Computed values

Calculations on Li2In2SiSe6 [Cc] with LDA yield a formation energy of -0.73 eV per atom.